Simulation summary

| crystal | system | theory | remark | optical dielectric constant normal to the c-axis | ε∞ parallel to c |
|---|---|---|---|---|---|
| wurtzite-type GaN with gadolinium substituted on 33.3% of the cation sites | (0001) film at 0% biaxial strain, one quasi-random Ga32Gd16N48 cell | r2SCAN+rVV10 | this method missed its lab check | 6.27 | 6.29 |